compound, system, functional, remark, result
H_i in a-In2O3, "180-atom sample no. 5, Fermi level at the conduction band minimum, against ½H2", DD-PBE0, "a learned potential made the glass; the activation energy is too high, to judge by measurements", ΔEf(min) + ΔEm(long-range) for charge state +1 -0.03 eV
an O vacancy in amorphous In-Zn oxide (In:Zn = 1:5), "150-atom sample no. 2, Fermi level at the conduction band minimum, against ½O2", DD-PBE0, a learned potential made the glass; not checked against measurements; a lower path may be missing, ΔEf(min) + ΔEm(long-range) for charge state +2 3.84 eV
amorphous gallium zinc oxide (Ga:Zn = 5:1 in atomic ratio) with interstitial hydrogen, "174-atom sample no. 1, Fermi level at the conduction band minimum, against ½H2", DD-PBE0, "a learned potential made the glass; the activation energy is too high, to judge by measurements", ΔEf(min) + ΔEm(long-range) for charge state +1 1.40 eV
an O vacancy in amorphous In-Ga-Zn oxide (In:Ga:Zn = 4:1:1), "174-atom sample no. 1, Fermi level at the conduction band minimum, against ½O2", DD-PBE0, a learned potential made the glass; not checked against measurements; the highest saddle's energy is only estimated, ΔEf(min) + ΔEm(long-range) for charge state +2 3.25 eV
oxygen vacancy in amorphous In–Ga–Zn–O (In:Ga:Zn = 5:1:6), "162-atom sample no. 3, Fermi level at the conduction band minimum, against ½O2", HSE06 hybrid DFT, a learned potential made the glass; not checked against measurements; the highest saddle's energy is only estimated; corrected for the glass's own relaxation, ΔEf(min) + ΔEm(long-range) for charge state +2 2.87 eV
interstitial H in amorphous In-Zn oxide (In:Zn = 1:2), "156-atom sample no. 6, Fermi level at the conduction band minimum, against ½H2", DD-PBE0, "a learned potential made the glass; the activation energy is too high, to judge by measurements", ΔEf(min) + ΔEm(long-range) for charge state +1 0.49 eV
low-density amorphous InGaZnO4 (mass density 5.53 g/cm³) containing an H_i defect, "mean over samples, Fermi level at the conduction band minimum, against ½H2", HSE06 (relaxed in HSE06), "a learned potential made the glass; the activation energy is too high, to judge by measurements", ΔEf(min) + ΔEm(long-range) for charge state +1 0.43 eV
amorphous indium zinc oxide (In:Zn = 2:1 in atomic ratio) with interstitial hydrogen, "168-atom sample no. 7, Fermi level at the conduction band minimum, against ½H2", HISS, "a learned potential made the glass; the activation energy is too high, to judge by measurements; the highest saddle's energy is only estimated", ΔEf(min) + ΔEm(long-range) for charge state +1 0.25 eV
amorphous indium gallium oxide (In:Ga = 3:1 in atomic ratio) with interstitial hydrogen, "mean over samples, Fermi level at the conduction band minimum, against ½H2", HISS, "a learned potential made the glass; the activation energy is too high, to judge by measurements", ΔEf(min) + ΔEm(long-range) for charge state +1 0.31 eV
interstitial H in a non-crystalline In-Ga-Zn mixed oxide (In:Ga:Zn = 1:4:1 by moles of metal), "174-atom sample no. 4, Fermi level at the conduction band minimum, against ½H2", r2SCAN meta-GGA, "a learned potential made the glass; the activation energy is too high, to judge by measurements", ΔEf(min) + ΔEm(long-range) for charge state +1 0.50 eV
interstitial H in amorphous In-Ga-Zn oxide (In:Ga:Zn = 1:1:2), "162-atom sample no. 1, Fermi level at the conduction band minimum, against ½H2", DD-PBE0, "a learned potential made the glass; the activation energy is too high, to judge by measurements", ΔEf(min) + ΔEm(long-range) for charge state +1 0.73 eV
an O vacancy in amorphous In-Ga oxide (In:Ga = 1:5), "180-atom sample no. 3, Fermi level at the conduction band minimum, against ½O2", r2SCAN meta-GGA, a learned potential made the glass; not checked against measurements; corrected for the glass's own relaxation, ΔEf(min) + ΔEm(long-range) for charge state +2 4.07 eV
"V_O defect in amorphous In-Ga oxide, In/Ga = 1/1", "180-atom sample no. 2, Fermi level at the conduction band minimum, against ½O2", HISS, a learned potential made the glass; not checked against measurements; corrected for the glass's own relaxation, ΔEf(min) + ΔEm(long-range) for charge state +2 4.60 eV
interstitial H in a non-crystalline In-Ga-Zn mixed oxide (In:Ga:Zn = 1:3:2 by moles of metal), "168-atom sample no. 6, Fermi level at the conduction band minimum, against ½H2", HSE06 hybrid DFT, "a learned potential made the glass; the activation energy is too high, to judge by measurements", ΔEf(min) + ΔEm(long-range) for charge state +1 0.71 eV
interstitial H in amorphous In-Ga-Zn oxide (In:Ga:Zn = 4:2:3), "168-atom sample no. 2, Fermi level at the conduction band minimum, against ½H2", HISS, "a learned potential made the glass; the activation energy is too high, to judge by measurements; the highest saddle's energy is only estimated", ΔEf(min) + ΔEm(long-range) for charge state +1 0.43 eV
interstitial H in a non-crystalline In-Ga-Zn mixed oxide (In:Ga:Zn = 5:1:3 by moles of metal), "168-atom sample no. 2, Fermi level at the conduction band minimum, against ½H2", HSE06 (relaxed in HSE06), "a learned potential made the glass; the activation energy is too high, to judge by measurements", ΔEf(min) + ΔEm(long-range) for charge state +1 0.07 eV
an O vacancy in amorphous Ga-Zn oxide (Ga:Zn = 1:1), "162-atom sample no. 5, Fermi level at the conduction band minimum, against ½O2", HSE06 hybrid DFT, a learned potential made the glass; not checked against measurements; a lower path may be missing, ΔEf(min) + ΔEm(long-range) for charge state +2 5.02 eV
amorphous indium zinc oxide (In:Zn = 1:1 in atomic ratio) with interstitial hydrogen, "162-atom sample no. 3, Fermi level at the conduction band minimum, against ½H2", HSE06 (relaxed in HSE06), "a learned potential made the glass; the activation energy is too high, to judge by measurements", ΔEf(min) + ΔEm(long-range) for charge state +1 -0.19 eV
oxygen vacancy in amorphous In–Ga–Zn–O (In:Ga:Zn = 2:1:2), "161-atom sample no. 5, Fermi level at the conduction band minimum, against ½O2", HSE06 hybrid DFT, a learned potential made the glass; not checked against measurements; corrected for the glass's own relaxation, ΔEf(min) + ΔEm(long-range) for charge state +2 3.20 eV
interstitial H in a non-crystalline In-Ga-Zn mixed oxide (In:Ga:Zn = 2:1:3 by moles of metal), "162-atom sample no. 2, Fermi level at the conduction band minimum, against ½H2", DD-PBE0, "a learned potential made the glass; the activation energy is too high, to judge by measurements", ΔEf(min) + ΔEm(long-range) for charge state +1 0.28 eV
interstitial H in amorphous Ga-Zn oxide (Ga:Zn = 1:5), "150-atom sample no. 2, Fermi level at the conduction band minimum, against ½H2", HISS, "a learned potential made the glass; the activation energy is too high, to judge by measurements", ΔEf(min) + ΔEm(long-range) for charge state +1 0.83 eV
oxygen vacancy in amorphous In–Ga–Zn–O (In:Ga:Zn = 2:3:1), "mean over samples, Fermi level at the conduction band minimum, against ½O2", r2SCAN meta-GGA, a learned potential made the glass; not checked against measurements, ΔEf(min) + ΔEm(long-range) for charge state +2 3.47 eV
"V_O defect in amorphous Ga-Zn oxide, Ga/Zn = 2/1", "168-atom sample no. 3, Fermi level at the conduction band minimum, against ½O2", HSE06 hybrid DFT, a learned potential made the glass; not checked against measurements, ΔEf(min) + ΔEm(long-range) for charge state +2 4.94 eV
an O vacancy in amorphous In-Ga-Zn oxide (In:Ga:Zn = 3:1:2), "mean over samples, Fermi level at the conduction band minimum, against ½O2", DD-PBE0, a learned potential made the glass; not checked against measurements, ΔEf(min) + ΔEm(long-range) for charge state +2 3.66 eV